Task: estimate the r²SCAN result for the (100) surface plane of S1 Se4 Sn5 in C2/m, monoclinic (12.1 Å film).
Answer: VBM depth below vacuum 4.93 eV

Q: What does r²SCAN give for a (010)-oriented film of Ag2 Cu2 O6 Te1 (about 9 Å thick (on the ordered crystal's own axes)) (remark: not the ground state)?
A: The VBM depth below vacuum is 5.06 eV.

Task: estimate the HSE06 result for a sheet of CoCl3 in P-31m (1 layer).
Answer: VBM depth below vacuum 8.31 eV

Q: What does PBEsol give for a (100)-oriented film of Al1 In1 Sr1 Te4 (about 12 Å thick (on the ordered crystal's own axes), with S for the outermost Te)?
A: The VBM depth below vacuum is 5.45 eV.

Q: What does BLYP+D3(BJ) give for the (010) surface plane of Cd1 Cs1 Li1 O2 in P-1, triclinic (22.5 Å film)?
A: The VBM depth below vacuum is 3.27 eV.

Task: estimate the PBEsol result for the (010) surface plane of Se1 Sn1 Te1 in Pnma, orthorhombic (8.0 Å film).
Answer: VBM depth below vacuum 4.94 eV

Task: estimate the HISS+SOC result for a two-dimensional crystal of Cl2 H1 Tl1 in P2₁/m, monoclinic (3 layers).
Answer: VBM depth below vacuum 7.67 eV

Task: estimate the GAM result for a two-dimensional crystal of Pt1 S6 Sn2 in C2/m, monoclinic (1 layer).
Answer: VBM depth below vacuum 6.44 eV

Task: estimate the r²SCAN result for the (100) surface plane of H4 Pd1 Rb2 in I4/mmm, tetragonal (12.0 Å film).
Answer: VBM depth below vacuum 4.67 eV

Task: estimate the rVV10 result for a two-dimensional crystal of Se4 Sn1 Zr1 in P2₁/m, monoclinic (1 layer).
Answer: VBM depth below vacuum 5.99 eV

Q: What does rVV10 give for the (001) surface plane of Ba2 Hf1 O4 in I4/mmm, tetragonal (20.0 Å film)?
A: The VBM depth below vacuum is 3.98 eV.

Task: estimate the MVS result for a two-dimensional crystal of Cl4 Na1 O1 Ta1 in C2/m, monoclinic (1 layer).
Answer: VBM depth below vacuum 8.57 eV

Task: estimate the revTPSS result for the (010) surface plane of Cd1 Mg1 S2 in Cm, monoclinic (10.2 Å film).
Answer: VBM depth below vacuum 6.20 eV

Task: estimate the r²SCAN+D3(BJ) result for a sheet of SnPtSSe3 in Cm (2 layers) (remark: doubtful).
Answer: VBM depth below vacuum 5.96 eV

Task: estimate the EV93 result for the (11-20) surface of Sc2Te3 in R-3 (10.6 Å film).
Answer: VBM depth below vacuum 5.18 eV

Task: estimate the r²SCAN+D4 result for the (100) surface plane of Al4 As1 In1 P4 in Imm2, orthorhombic (7.9 Å film).
Answer: VBM depth below vacuum 5.66 eV